Calculated properties

When Ti4ZnGa5 (P4/m) is calculated with r2SCAN, the ε2^inter(0.5 eV) is 62, the ε2^inter(0.75 eV) is 37, the ε2^inter(1 eV) is 27, the ε2^inter(1.25 eV) is 28, the ε2^inter(1.5 eV) is 23 and the ε2^inter(2 eV) is 20.

When Ba2CuAs3 (Fmmm) is calculated with r2SCAN+rVV10, the ħω_p (intraband, unscreened) is 2.35 eV, the smallest principal Drude plasma energy ħω_p is 1.29 eV, the lowest bulk plasmon energy is 12.24 eV, the solar-weighted absorptance of an optically thick sample is 59 %, the luminous transmittance of a 10 nm thick film is 35 % and the spectral extent of optical hyperbolicity is 0.00 eV.

When LiNi4Al3 (P4/mmm) is calculated with r2SCAN, the ε2^inter(3 eV) is 11 and the ε2^inter(5 eV) is 8.1.

When K3AgCo2Cl8 (P-3m1) is calculated with r2SCAN+U+rVV10, the ⟨q_Bader⟩(K) is 0.89 e, the ⟨q_Bader⟩(Ag) is 0.65 e, the ⟨q_Bader⟩(Co) is 1.21 e and the ⟨q_Bader⟩(Cl) is -0.72 e.

We ran r2SCAN on Cu6TiGeSe8 (F-43m) and found that its D(EF) is 0.84 per eV per atom.

When Ca2Ni2Al3 (C2/m) is calculated with r2SCAN, the real part ε1 of the complex permittivity for 633 nm light is -2.7 and the imaginary relative permittivity (2nk) at 633 nm is 14.

When LaPdAg2In4 (R-3m) is calculated with r2SCAN, the CIELAB lightness L* is 81, the a* is 2, the CIELAB b* is 2 and the chroma (C*ab) is 3.

When TlScCr2O8 (P-3m1) is calculated with r2SCAN with spin–orbit coupling, the spin-splitting energy ΔE (VB) is 0.00 meV, the valence-band spin-splitting constant is 0.00 eV Å, the spin splitting ΔCB is 0.00 meV and the spin-splitting strength α in the conduction band is 0.00 eV Å.

When Ba2GeO4 (P21/m) is calculated with r2SCAN, the conduction-band density-of-states effective mass is 0.45 m0, the Nc at 300 K is 7.5e+18 cm^-3, the energy difference between the first and second conduction bands is 1.05 eV, the hole mass is 5.8 m0, the hole density-of-states effective mass is 8.8 m0 and the effective density of states in the valence band at 300 K is 6.6e+20 cm^-3.

When IrIn2 (I4/mcm) is calculated with r2SCAN, the modulus of rigidity is 42.8 GPa, the Young's modulus of elasticity is 111 GPa, the Poisson's ratio σ is 0.30, the crystal density is 11.6 g/cm³, the K is 91.4 GPa and the universal elastic anisotropy index is 0.55.

We ran r2SCAN on ZrTa4Nb (P-3m1) and found that its modulus of rigidity is 50.2 GPa, its Young's modulus of elasticity is 137 GPa, its Poisson's ratio σ is 0.37, its crystal density is 13.5 g/cm³, its K is 173 GPa and its universal elastic anisotropy index is 0.12.

We ran HSE06 on Li2AgPtCl8 (P-1) and found that its computed direct band gap is 1.38 eV.